{"compound": "β-trisilicon tetranitride", "system": "P_Si–P_Si pair, charge -1, spin 1/2, about C1 symmetry, nucleus: Si with 4 N at 1.73 to 1.75 Å, 2.88 Å from the atom with the most spin", "method": "r2SCAN on HSE06 geometries", "remark": "this charge is never the stable one", "Voronoi spin population of the atom [electrons]": 0.017}
{"compound": "alpha-quartz silicon(IV) oxide", "system": "Hᵢ–v_Si pair, charge 0, spin 1/2, about C1 symmetry, nucleus: Si with 4 O at 1.59 to 1.71 Å, 2.46 Å from the atom with the most spin", "method": "PBEsol on HSE06 geometries", "Voronoi spin population of the atom [electrons]": 0.006}
{"compound": "diamond cubic Si", "space_group": "Fd-3m", "system": "B on Si's site next to Ga on Si's site, charge -1, spin 1/2, about C3v symmetry, nucleus: Si with 3 Si at 2.34 to 2.37 Å and 1 Ga at 2.43 Å, 3.96 Å from the atom with the most spin, mean of 3 alike", "method": "PBEsol on HSE06 geometries", "remark": "probably depends on the cell's size", "Voronoi spin population of the atom [electrons]": 0.015}
{"compound": "zinc-blende InP", "space_group": "F-43m", "system": "vacancy of In, charge -2, spin 1/2, about C3v symmetry, nucleus: In with 4 P at 2.55 to 2.58 Å, 2.56 Å from the atom with the most spin, mean of 3 alike", "method": "DD-PBE0 on HSE06 geometries", "Voronoi spin population of the atom [electrons]": 0.006}
{"compound": "HfZrO4", "space_group": "Pc", "system": "Fe on Hf's site, polar orthorhombic phase, Hf and Zr in alternate (001) planes, charge -1, spin 5/2, about C1 symmetry, nucleus: Zr with 7 O at 2.02 to 2.29 Å, 3.59 Å from the atom with the most spin", "method": "PBEsol on HSE06 geometries", "Voronoi spin population of the atom [electrons]": 0.013}
{"compound": "diamond-cubic Ge", "space_group": "Fd-3m", "system": "vacancy of Ge next to a vacancy of Ge, at the measured lattice, charge -2, spin 1, about C2h symmetry, nucleus: Ge with 4 Ge at 2.45 to 2.46 Å, 6.71 Å from the atom with the most spin, mean of 2 alike", "method": "r2SCAN on HSE06 geometries", "remark": "the ground state is unsure; probably depends on the cell's size", "Voronoi spin population of the atom [electrons]": 0.013}
{"compound": "monoclinic HfO2", "space_group": "P21/c", "system": "In on Hf's site, charge +1, spin 1, about C1 symmetry, nucleus: Hf with 7 O at 2.07 to 2.19 Å, 3.7 Å from the atom with the most spin", "method": "PBEsol on HSE06 geometries", "remark": "a lower, rearranged state exists", "Voronoi spin population of the atom [electrons]": -0.013}
{"compound": "3C-carborundum", "space_group": "F4̄3m", "system": "point defect Siᵢ, 3C polytype, charge +1, spin 1/2, about Cs symmetry, nucleus: C with 4 Si at 1.80 to 1.89 Å, 4.01 Å from the atom with the most spin", "method": "r2SCAN on HSE06 geometries", "remark": "this charge is never the stable one; the state is in doubt", "Voronoi spin population of the atom [electrons]": 0.014}
{"compound": "aluminium nitride", "system": "point defect Si_N, charge 0, spin 1/2, about C1 symmetry, nucleus: Si with 4 Al at 2.22 to 2.27 Å, part of the defect and with the most spin", "method": "r2SCAN on HSE06 geometries", "Voronoi spin population of the atom [electrons]": 0.464}
{"compound": "sinoite (disilicon dinitride oxide)", "system": "v_Si–F_O pair, charge -1, spin 1, about C1 symmetry, nucleus: Si with 1 O at 1.62 Å and 3 N at 1.69 to 1.74 Å, 3.41 Å from the atom with the most spin", "method": "r2SCAN on HSE06 geometries", "Voronoi spin population of the atom [electrons]": 0.000}
{"compound": "gallium monoarsenide", "system": "Hᵢ–v_As pair, charge -1, spin 1/2, about C1 symmetry, nucleus: Ga with 4 As at 2.45 to 2.46 Å, 4.13 Å from the atom with the most spin", "method": "r2SCAN on HSE06 geometries", "remark": "this charge is never the stable one", "Voronoi spin population of the atom [electrons]": 0.028}
{"compound": "anatase TiO2", "space_group": "I41/amd", "system": "N on O's site, charge +2, spin 1/2, about Cs symmetry, nucleus: N with 1 O at 1.37 Å and 3 Ti at 1.97 to 2.69 Å, part of the defect and with the most spin", "method": "r2SCAN on HSE06 geometries", "remark": "this charge is never the stable one", "Voronoi spin population of the atom [electrons]": 0.707}
{"compound": "cubic yttrium(III) oxide", "system": "point defect Oᵢ, charge -1, spin 1/2, about C1 symmetry, nucleus: Y with 7 O at 2.29 to 2.40 Å, 2.36 Å from the atom with the most spin", "method": "DD-PBE0 on HSE06 geometries", "remark": "this charge is never the stable one", "Voronoi spin population of the atom [electrons]": -0.003}
{"compound": "zinc-blende Si₀.₅Ge₀.₅", "space_group": "F4̄3m", "system": "v_Si–v_Ge pair, an ordered alloy, charge -3, spin 1/2, about C1 symmetry, nucleus: Ge with 3 Si at 2.42 to 2.44 Å, with the most spin", "method": "r2SCAN on HSE06 geometries", "remark": "sensitive to the k-mesh", "Voronoi spin population of the atom [electrons]": 0.240}